Simulation summary

TiTaMo$_{2}$ (space group No. 216) by DFT-PBEsol → mean atomic volume 15.8 Å3/atom
Pt6SnPb5 (space group R32), -2.25% biaxial strain in the (0001) plane by OFR2 → mean atomic volume 21.0 Å3/atom